Calculated properties

Formula  Space group  Functional  Result
NaGeAsO5  C2/c, No. 15  r²SCAN  m_e* (⊥ ab) 0.37 m₀; electron effective mass along b 0.38 m₀; electron effective mass along a 0.44 m₀
Tl2SrNb2O7  C2/m  r2SCAN+rVV10  electron effective mass along a 0.39 m₀; electron effective mass along b 0.45 m₀